DFT results

According to the study of a defect in HSE06 (with r2SCAN+rVV10's lattice and size correction), Fe on Ge's site in beta-GeS2 (P21/c) has a donor ionisation energy E$_C$ − E$_D$ calculated with HSE06 of 3.31 eV, a defect acceptor ionization energy E$_A$ − E$_V$ calculated with HSE06 of 0.99 eV and a HSE06 trap depth of the deepest defect level, relative to the nearest band edge of 0.99 eV.
According to r²SCAN, the rhombohedral Y$_2$GeS (10-14) surface (R-3m, No. 166) has an E$_{vac}$ − E$_F$ of 3.71 eV.
According to r2SCAN+rVV10, Ca2Zn5Ge3 (Ibam) has a compression modulus of 72 GPa.
At the r²SCAN level, monoclinic Cu$_7$Li$_3$P$_4$ (C2/m, No. 12) shows a formation energy of -0.33 eV/atom.
According to r²SCAN, the orthorhombic Rh$_{16}$W$_7$O$_{48}$S (010) surface (Fmmm, No. 69) has a surface energy σ of 1.18 J m⁻².
At the r²SCAN level, monoclinic NiMg$_7$Li$_8$Rb$_8$O$_{16}$ (Cm, No. 8) (remark: the magnetic order is undecided) shows a total magnetic moment per atom of 0.05 μB per atom.
According to HSE06, calcite CaCO3 (R-3c) has a calculated energy gap of 7.16 eV.
At the r²SCAN level, monoclinic Sc$_2$O$_5$Te (P2$_1$/c, No. 14) shows a volume of 13.9 Å^3/atom.
According to r²SCAN, ScPdSn (P-62c) has a total magnetic moment per atom of 0.00 μB per atom.
According to r²SCAN, monoclinic MoCeO$_4$ (C2/c, No. 15) has a formation energy of -2.86 eV/atom.
At the HSE06 level, orthorhombic MoWO$_6$ (Amm2, No. 38) shows a volume of 14.0 Å^3/atom.
According to r2SCAN+U, triclinic W$_8$CoZn$_{15}$O$_{32}$ (P1, No. 1) has a calculated energy gap of 1.15 eV.